1. KTiCl3 (P63/mmc): TM volume per atom 24 A^3/atom
2. orthorhombic Cu4Al4Se7S (Imm2): PET-MAD-S 1.6 (machine-learned potential) volume per atom 21 A^3/atom